Calculations on Sb single atom on free-standing 1L 1H-MoS2 with three S column vacancies about one ring (where it lands) with r2SCAN+rVV10 yield a Bader charge of Sb of -0.09 e, an atomic moment of antimony by Hirshfeld analysis of 0.03 Bohr magnetons, a total spin magnetic moment of 1 Bohr magnetons and a r_min(Sb–Mo) of 2.70 angstrom.